Compound; Case; Functional; Remark; Mean size of the quadrupole coupling C_Q of ⁶⁷Zn (over all) [MHz]; Mean size of the quadrupole coupling C_Q of ⁶⁷Zn (over the 14 bonded to 4 O) [MHz]; Mean size of the quadrupole coupling C_Q of ⁶⁷Zn (over the 10 bonded to 5 O) [MHz]
amorphous InGaZnO4; 24 Zn atoms, defect-free, quenched sample 6; r²SCAN; "such values missed their lab check; a learned potential made the glass"; 21.3; 23.2; 18.7